compound	space group	system	functional	remark	result
HoB3	Pmc2_1	-	r2SCAN	4f moments left out	net magnetization 0.00 μB per atom
trigonal CaSb2O6(10-11) with a hexagonal Nb3Se4(10-10) overlayer	-	-	r2SCAN+rVV10	this method failed a lab check: work of separation	interfacial work of separation 1.66 J/m2
bilayer La2TeI2	-	-	r2SCAN+rVV10	this method failed a lab check: normal stiffness	perpendicular interlayer spring constant per unit area (k⊥) 28.5 GPa/nm
orthorhombic CsPbBr3(010) with a trigonal Si3N4(10-10) overlayer	-	-	r2SCAN+rVV10	-	interfacial work of separation 1.25 J/m2; shortest distance across the interface 2.20 Å; dipole potential step across the interface -1.36 eV
Y2O2(O2)	P31m	-	r2SCAN	-	computed Eg 4.41 eV
α-Al(100)/tetragonal K2PdCl4(111) stack	-	-	r2SCAN+rVV10 with HSE06 band edges	this method failed a lab check: a barrier's change between two metals on one substrate	φBn 0.477 eV; φBp 2.57 eV
K2BaCaNb2O8	P-3m1	(01-11) surface	r2SCAN	-	VBM depth below vacuum 4.55 eV
tetragonal BaSrTi2O6(110) [perovskite (100)] with a rhombohedral LaCuO2(01-12) overlayer	-	-	r2SCAN+rVV10	-	interfacial work of separation 1.76 J/m2; shortest distance across the interface 1.87 Å; dipole potential step across the interface -1.19 eV
Ru–GaP(100) interface	-	-	r2SCAN with HSE06 band edges	this method failed a lab check: a barrier's change between two contacts on one III–V crystal; this method failed a lab check: a barrier's change between two nitrides or other such compounds on Si or Ge	φBn 1.26 eV; φBp 0.973 eV
cubic K2Se(110) with a cubic LaPt2(110) overlayer, fit 2	-	-	r2SCAN+rVV10	this method failed a lab check: work of separation	interfacial work of separation 1.02 J/m2
F-43m CdS(110) on R-3m TlBiS2(10-14), fit 2	-	-	r2SCAN+rVV10	-	interfacial work of separation 0.635 J/m2; shortest distance across the interface 2.59 Å; dipole potential step across the interface 1.09 eV
In2Te5 bilayer (space group No. 15)	-	-	r2SCAN+rVV10	this method failed a lab check: work of separation	work of adhesion 0.285 J/m2
BiScHf2O8	P2	-	DD-r2SCANH with spin-orbit coupling	-	computed Eg 3.85 eV
monolayer Bi2Te3 on TaS2	-	-	r2SCAN+rVV10	-	work of separation without relaxation 0.277 J/m2; interfacial spacing 3.34 Å; work function Φ of the contact 6.13 eV; ΔE_vac on adding the sheet -0.636 eV
cubic Rb2O(111) with a hexagonal Ti2InN(0001) overlayer	-	-	r2SCAN+rVV10	this method failed a lab check: work of separation	interfacial work of separation 0.523 J/m2
cubic BaF2(110)/orthorhombic PtO2(110) stack, fit 3	-	-	r2SCAN+rVV10 with HSE06 band edges	-	valence band step from the substrate to the film -2.63 eV; conduction band step from the substrate to the film 4.09 eV
Lu2Hf4Ga3N3	Cmcm	-	r2SCAN	-	rigidity modulus 89 GPa; Young's modulus E 221 GPa
face-centered cubic Ag(100)/cubic BaO(100) stack, fit 2	-	-	r2SCAN+rVV10 with HSE06 band edges	this method failed a lab check: a barrier's change between two metals on one substrate	φBn 1.22 eV; φBp 2.01 eV
trigonal BaMg2Bi2(10-11) with a trigonal SrZn2P2(10-11) overlayer	-	-	r2SCAN+rVV10	-	interfacial work of separation 0.680 J/m2; shortest distance across the interface 2.61 Å; dipole potential step across the interface -0.0409 eV
Ca2Mn2ZnAs2O2	I4/mmm	-	r2SCAN	-	maximum on-site magnetic moment 3.82 Bohr magnetons; net magnetization 0.00 T; energy advantage of parallel spin alignment over the best alternative arrangement -522 meV per magnetic atom
Sc6Tl2O	Fm-3m	-	r2SCAN	-	first-step mass gain due to Mg uptake 3.5 %
cubic Rb2TeCl6(110) with a C-type Lu2O3(110) overlayer	-	-	r2SCAN+rVV10	-	interfacial work of separation 0.364 J/m2; shortest distance across the interface 2.68 Å; dipole potential step across the interface -0.312 eV
bilayer with GaS on top of SnSe2	-	-	r2SCAN+rVV10	-	Eb 12.5 meV Å⁻²; interlayer spacing 3.51 Å; interlayer dipole step -0.0368 eV
β-In0.25Ga1.75O3/β-Al1.25Ga0.75O3 on β-Ga2O3(010)	-	-	a dielectric-dependent hybrid + SOC	this method failed a lab check: barrier for holes	valence band step from the second layer to the first layer 0.0318 eV